First-principles data

Within full matrix elements in PBEsol, on HSE06's bands, PtSnS (space group P2_13) (carriers: both) is found to have a hole mobility μh (full matrix elements) of 310 cm2/V·s. SrZnOTe (space group P3m1) (carriers: holes) was studied in full matrix elements in PBEsol, on HSE06's bands, where its hole mobility μh (full matrix elements) equals 69 cm2/V·s. Within full matrix elements in PBEsol, on HSE06's bands, LiAl3GeSb2 (space group P3m1) (carriers: holes) is found to have a hole mobility μh (full matrix elements) of 620 cm2/V·s. Within full matrix elements in PBEsol, on HSE06's bands, Au2GaAlO4 (space group P-3m1) (carriers: holes) is found to have a hole mobility μh (full matrix elements) of 120 cm2/V·s. 3R-MoS2 (carriers: holes) was studied in full matrix elements in PBEsol, on HSE06's bands, where its hole mobility μh (full matrix elements) equals 450 cm2/V·s.